At the N12 level, MnPt4Fe2Co3 intermetallic (space group P2/m) shows a magnetic moment of 1.51 μB per atom.
At the AM05 level, TaTi5Fe2 intermetallic (space group P-4m2) (remark: doubtful: it includes the strain energy of another functional's geometry) shows an E_form of -0.07 eV atom⁻¹.
At the HSE level, the (100) surface plane of Rb2KTcO4 (rubidium potassium technetium oxide) (space group I-4) (9.5 Å film) shows a calculated minimum direct band gap of 1.593 eV.
According to r²SCAN, Sr3Mg2 intermetallic (space group P4/mmm) has an electronic density of states near the Fermi level (within about 0.4 eV) of 0.954 states/eV per atom.
According to r2SCAN+SOC, a Sb_Au center in Ti3AuH3 (titanium gold hydride) (space group Pm-3n) (1 in 4) has an electronic density of states near the Fermi level (within about 0.4 eV) of 0.498 states/eV per atom.
According to PET-MAD-S 1.6 (machine-learned potential), a neutral V_Hf center in MgSc2Hf intermetallic (space group R-3m) (36-atom cell, from the pure elements) has a formation energy of 2.17 eV.
According to GGA-PBEsol, the (110) surface of TiRhCoSn (space group F-43m) (4.4 Å film) (remark: not the ground state) has a γ_surf of 1.52 J m-2.
At the rVV10 level, MnTi2SeS5 (space group Cm) shows an electronic density of states near the Fermi level (within about 0.4 eV) of 0.302 states/eV per atom, a spin polarization P close to the Fermi level of -14.41 %, a maximum atom-resolved spin moment of 2.755 μB and an energy of mixing ΔE_mix (reference states: Ti2MnSe6 and Ti2MnS6, both in space group C2/m) of -8.448 meV per atom.
At the HSE level, the (010) surface plane of Ca3Pd2Sn3 intermetallic (space group C2/m) (9.2 Å film) (remark: doubtful: it includes the strain energy of another functional's geometry) shows a γ_surf of 0.95 J m-2.
According to DSH, RbKMnF6 (rubidium potassium manganese fluoride) (space group F-43m) has a calculated largest gap near E_F of 9.702 eV, a calculated HOMO-LUMO gap of 9.702 eV and a maximum atom-resolved spin moment of 2.846 μB.
According to HISS, a neutral Ca_i center in BaCaZnS3 (barium calcium zinc sulfide) (space group Cmcm) (36-atom cell) (remark: doubtful) has a net spin magnetic moment per cell of 0.000 μB.
At the HSE level, the (100) surface plane of LuPd2Si (lutetium palladium silicide) (space group Pnma) (7.1 Å film) (remark: doubtful: it includes the strain energy of another functional's geometry) shows a γ_surf of 1.80 J m-2.
According to SevenNet-0 (machine-learned potential), MgCoNi2N (magnesium cobalt nickel nitride) (space group P4/mmm) has an elastic constant C44 of 23.55 GPa, a polycrystalline Poisson's ratio ν (Hill average) of 0.398, a polycrystalline longitudinal sound velocity of 4.980 km s⁻¹, a transverse elastic wave velocity in the polycrystal of 2.049 km s⁻¹ and a Debye temperature from elastic constants of 310.4 K.
At the r²SCAN level, Sr3Ti2AlO9 (strontium titanium aluminum oxide) (space group P-3m1) shows an electronic density of states near the Fermi level (within about 0.4 eV) of 0.371 states/eV per atom.
According to MS-B86bl, NbV5W4 (space group P4/mmm) has a calculated band-gap energy of 0.00 eV.
According to HSE, Hf4NbVGe4 (hafnium niobium vanadium germanide) (space group P4/m) has a volume per atom of 17.6 Å^3/atom.
According to r2SCAN+SOC, a (110)-oriented ordered Hf0.5Ti0.5Ag surface (space group P4mm) (7.1 Å film) has an electronic density of states near the Fermi level (within about 0.2 eV) of 1.011 states/eV per atom.
At the HSE level, the (100) surface plane of CoGe (cobalt monogermanide) (space group Pnma) (5.4 Å film) (remark: doubtful: the cells may be in different spin or electronic states, so their differences needn't come from the stated change) shows a magnetic moment of 0.80 μB per atom.
According to r2SCAN+rVV10, VMnAl2 intermetallic (space group F-43m) has a volume per atom of 12.6 Å^3/atom.
At the DFT-LDA level, Cd substituting for Al in GaAlPAs (space group Pmm2) (1 in 8) (remark: doubtful: it includes the strain energy of another functional's geometry) shows a substitution energy of 1.68 eV.
According to HISS+SOC, BaNiGe (barium nickel germanide) (space group Pnma) has a calculated band-gap energy of 0.00 eV.
At the r²SCAN level, a neutral V_Ti center in TiTaNbIr intermetallic (space group F-43m) (32-atom cell) shows a mean radial shift ⟨Δr⟩ of the defect's first neighbours (negative if inward) of -0.069 Å and a displacement d_max of the most displaced host atom of 0.203 Å.
According to DFT-LDA, the (100) surface plane of Ni2AuZn intermetallic (space group Pmmn) (8.5 Å film) has a calculated band-gap energy of 0.00 eV.
According to r2SCAN+rVV10, a neutral Nb vacancy (12-fold site) in Nb3VRu4 (space group P4/mmm) (32-atom cell) has an electronic density of states near the Fermi level (within about 0.4 eV) of 0.854 states/eV per atom.